We ran r2SCAN+rVV10//rev-vdW-DF2 on the reaction Ni(dmap)2* + O* → Ni(CH3N(CH3)CH2C(CH3)O)(dmap)* + OH* on Ni(111) (dmap: 1-dimethylamino-2-propoxide) (remark: this method puts whole depositions too far uphill) and found that its surface reaction energy ΔE, each adsorbate in its own cell is -0.30 eV.
When the elementary step AlHCl$_{2}$* → AlHCl* + Cl* on D0₂₃-type ZrAl$_{3}$(110) with Al termination is calculated with rev-vdW-DF2 (remark: this method puts whole depositions too far uphill), the surface reaction energy ΔE, each adsorbate in its own cell is 0.13 eV.
We ran r2SCAN+rVV10 on the reaction CCTBA → CO* + C11H10Co2O5* (dissociative adsorption) on uncovered Rh(111) surface (0.99 nm² supercell) (remark: not checked against measurements; other bonds change too; r2SCAN+rVV10's magnetism here may be an artefact) and found that its reaction energy relative to the separated reactants is -6.73 eV.
We ran rev-vdW-DF2 on the reaction Ni(cyclo[C(CHCH3)CHCHCHCH])* → Ni* + cyclo[C(CHCH3)CHCHCHCH]* on Ni/Si-terminated NiSi(010) (axes b < a < c) (remark: this method puts whole depositions too far uphill; a bond is so stretched that an adsorbate may be little more than its pieces) and found that its surface reaction energy ΔE, each adsorbate in its own cell is -0.34 eV.